Computed values

At the MACE-MPA-0 (machine-learned potential) level, the (110) facet of orthorhombic Ta3MoCo2 [Fmm2, No. 42] (t_film = 6.4 Å) shows a γ_surf of 2.6 J/m^2.